Computed values

When GaIn7P2As6 (No. 25) (+2% (001) biaxial strain) is calculated with r2SCAN, the elastic strain energy is 5.533 meV atom⁻¹ and the average in-plane stress (tensile positive) is 1.623 GPa.
We ran PET-OMAD-S (machine-learned potential) on α-cristobalite GeO2 ([100] axis strained uniaxially by -1%) and found that its elastic strain energy is 0.186 meV atom⁻¹ and its uniaxial tensile stress (negative in compression) is -0.407 GPa.
When ordered GaP0.2As0.8 (No. 44) (+1.5% (001) biaxial strain) is calculated with LDA, the elastic strain energy is 3.684 meV atom⁻¹ and the average in-plane stress (tensile positive) is 1.773 GPa.
We ran PBEsol on BiBa2Li2Sb (No. 74) (+1% (001) biaxial strain) and found that its elastic strain energy is 1.005 meV atom⁻¹ and its average in-plane stress (tensile positive) is 0.596 GPa.
When ZnMgSSe (No. 6) (+1.6% (001) biaxial strain) is calculated with PET-MAD-S 1.6+D3(BJ) (machine-learned potential), the elastic strain energy is 4.011 meV atom⁻¹ and the average in-plane stress (tensile positive) is 1.783 GPa.
When Ag5PO4F2 (No. 38) (+3% strain along [100], no Poisson relaxation) is calculated with r2SCAN, the elastic strain energy is 4.214 meV atom⁻¹ and the uniaxial tensile stress (negative in compression) is 3.553 GPa.
When AuAg2K3As2 (No. 12) (+2.4% (001) biaxial strain) is calculated with PET-OMat-S (machine-learned potential), the elastic strain energy is 2.966 meV atom⁻¹ and the average in-plane stress (tensile positive) is 0.635 GPa.
We ran PBEsol on Al6GaNAs6 (No. 8) ([100] axis strained uniaxially by +2.4%) and found that its elastic strain energy is 2.628 meV atom⁻¹ and its uniaxial tensile stress (negative in compression) is 1.770 GPa.
When Zn3Se2Te (I-4m2) (+3% uniaxial strain along [100]) is calculated with Stillinger-Weber (force field), the elastic strain energy is 6.328 meV atom⁻¹ and the uniaxial tensile stress (negative in compression) is 2.634 GPa.
When CdPb3SSe3 (No. 99) (+0.5% (001) biaxial strain) is calculated with WC, the elastic strain energy is 0.633 meV atom⁻¹ and the average in-plane stress (tensile positive) is 0.735 GPa.
We ran r²SCAN-L on Si2GeSn (P2/m) (+1.5% biaxial strain in the (010) plane, other dimensions held) and found that its elastic strain energy is 4.859 meV atom⁻¹ and its average in-plane stress (tensile positive) is 2.309 GPa.
When SrO2 (No. 139) ([100] axis strained uniaxially by +1%) is calculated with PBEsol, the elastic strain energy is 0.605 meV atom⁻¹ and the uniaxial tensile stress (negative in compression) is 1.424 GPa.
We ran PET-OMAD-S (machine-learned potential) on Cs2InBiI6 (Fm-3m) (+1.5% biaxial strain in the (111) plane) and found that its elastic strain energy is 0.672 meV atom⁻¹ and its average in-plane stress (tensile positive) is 0.190 GPa.
We ran PBEsol on Sn3HfO8 (No. 65) (-0.75% (100) biaxial strain) and found that its elastic strain energy is 2.453 meV atom⁻¹ and its average in-plane stress (tensile positive) is -3.952 GPa.
When Mn3N2 (No. 139) (+2% (001) biaxial strain) is calculated with PBEsol (remark: not the ground state), the elastic strain energy is 9.323 meV atom⁻¹ and the average in-plane stress (tensile positive) is 7.918 GPa.
When Cr2CoSe4 (No. 12) (-1.5% (001) biaxial strain) is calculated with MACE-MPA-0 (machine-learned potential), the elastic strain energy is 3.169 meV atom⁻¹ and the average in-plane stress (tensile positive) is -1.861 GPa.
When Sn2Au2Ag2SrBaSe8 (No. 3) (+1% (001) biaxial strain) is calculated with PBEsol, the elastic strain energy is 0.542 meV atom⁻¹ and the average in-plane stress (tensile positive) is 0.339 GPa.
We ran PBEsol on AgCa2LiCl6 (No. 146) (+2% biaxial (0001) strain at constant perpendicular cell length) and found that its elastic strain energy is 2.977 meV atom⁻¹ and its average in-plane stress (tensile positive) is 1.424 GPa.
We ran rev-vdW-DF2 on LaFCl2 (No. 194) (+0.8% (0001) biaxial strain) and found that its elastic strain energy is 1.436 meV atom⁻¹ and its average in-plane stress (tensile positive) is 1.194 GPa.
We ran r2SCAN on Ta5Pd2 (I4/mmm) (+2.4% uniaxial strain along [100]) (remark: doubtful) and found that its elastic strain energy is 5.142 meV atom⁻¹.
We ran SevenNet-0 (machine-learned potential) on VHf2ScC4 (No. 10) (-4.5% biaxial (010) strain at constant perpendicular cell length) and found that its elastic strain energy is 81.92 meV atom⁻¹ and its average in-plane stress (tensile positive) is -27.80 GPa.
When orthorhombic tridymite (SiO2) (No. 20) (+1.8% shear, axes [001] and [100]) is calculated with BKS (force field), the elastic strain energy is 0.418 meV atom⁻¹ and the stress in shear is 0.500 GPa.
We ran PBEsol on AlLaF6 (No. 225) ([110] axis strained uniaxially by -1%) and found that its elastic strain energy is 0.256 meV atom⁻¹ and its uniaxial tensile stress (negative in compression) is -0.452 GPa.
When RhNiV2 (No. 63) ([100] axis strained uniaxially by +1%) is calculated with MACE-MPA-0 (machine-learned potential), the elastic strain energy is 0.154 meV atom⁻¹ and the uniaxial tensile stress (negative in compression) is 0.361 GPa.
We ran EAM (force field) on TiCo6Al6 (Immm) (+2% biaxial strain in the (001) plane, other dimensions held) (remark: doubtful: it relaxed to a cell whose proportions differ from the given one's by over 8%) and found that its elastic strain energy is 6.492 meV atom⁻¹ and its average in-plane stress (tensile positive) is 3.436 GPa.
When AuCl3 (No. 14) (+0.5% (001) biaxial strain) is calculated with r²SCAN+D3(BJ), the elastic strain energy is -0.006 meV atom⁻¹ and the average in-plane stress (tensile positive) is 0.095 GPa.
When Al3In3P5Sb (No. 156) (-1.5% (10-10) biaxial strain) is calculated with MACE-MPA-0 (machine-learned potential), the elastic strain energy is 4.323 meV atom⁻¹ and the average in-plane stress (tensile positive) is -1.886 GPa.
When ZnNiY2 (No. 11) ([001] axis strained uniaxially by -0.8%) is calculated with MACE-MPA-0 (machine-learned potential), the elastic strain energy is 0.121 meV atom⁻¹ and the uniaxial tensile stress (negative in compression) is -0.220 GPa.
We ran PET-MAD-S 1.6 (machine-learned potential) on In3BP4 (No. 44) (+2.4% (001) biaxial strain) and found that its elastic strain energy is 3.845 meV atom⁻¹ and its average in-plane stress (tensile positive) is 0.931 GPa.
We ran SevenNet-l3i5 (machine-learned potential) on SnCa6SiO2 (No. 123) (-2.4% (110) biaxial strain) and found that its elastic strain energy is 9.307 meV atom⁻¹ and its average in-plane stress (tensile positive) is -3.006 GPa.
We ran SevenNet-0 (machine-learned potential) on Ga4CoIrSc2 (No. 38) (-1% (001) biaxial strain) and found that its elastic strain energy is 1.670 meV atom⁻¹ and its average in-plane stress (tensile positive) is -1.650 GPa.
When SrCu2O3 (Cmmm) (+3% uniaxial strain along [001], other dimensions held) is calculated with MACE-MPA-0 (machine-learned potential), the elastic strain energy is 3.511 meV atom⁻¹ and the uniaxial tensile stress (negative in compression) is 2.588 GPa.